We ran DFT (LDA) on HfCo2Ga (Fm-3m) and found that its DOS within ~0.4 eV of E_F is 0.676 states/eV per atom, its spin polarization ratio near the Fermi energy is 15.20 % and its highest spin moment of any atom is 0.422 μB.

When TiRuPtAl (P4mm) is calculated with DFT-HSE06, the DOS within ~0.4 eV of E_F is 0.304 states/eV per atom.

We ran DFT-HSE06 on Zr2N (P-3m1) and found that its DOS within ~0.4 eV of E_F is 0.570 states/eV per atom.

When V_Ga^0 (14-fold site) in YPd4Ga8 (C2/m) (supercell size: 26 atoms) is calculated with DFT-HSE06, the DOS within ~0.4 eV of E_F is 0.302 states/eV per atom.

We ran DFT-PBEsol on Pd3Te2 (R32) and found that its DOS within ~0.4 eV of E_F is 0.364 states/eV per atom.

We ran r²SCAN+SOC on V_Te^0 (site 1 of 2) in Sc6GeAs2Te3 (P-1) (supercell size: 36 atoms) and found that its DOS within ~0.4 eV of E_F is 0.434 states/eV per atom.

When B_C in Ti4AuZnC2 (P-6m2) (1/8 substitution) is calculated with DFT-PBEsol, the DOS within ~0.4 eV of E_F is 0.736 states/eV per atom.

When Y_U in URu2Si2 (C2/m) (1/6 substitution) is calculated with HISS, the DOS within ~0.4 eV of E_F is 0.309 states/eV per atom, the spin polarization ratio near the Fermi energy is 0.69 %, the net μ_spin per cell is 2.235 μB and the highest spin moment of any atom is 1.963 μB.